With PET-OMat-S (machine-learned potential), we obtain for orthorhombic Ga4NiPdLa2 (Amm2) (-0.5% [010] uniaxial strain) a cell volume per atom of 20.8 Å³ per atom.

Calculations on trigonal NiRuCoSi6 (P3m1) with MACE-MPA-0 (machine-learned potential) yield a modulus of rigidity (Hill average) of 33.62 GPa, a modulus of elasticity (Hill average) of 94.54 GPa, an elastic tensor component C11 of 210.2 GPa, an elastic tensor component C12 of 138.3 GPa, an elastic tensor component C13 of 142.0 GPa and an elastic tensor component C33 of 251.6 GPa.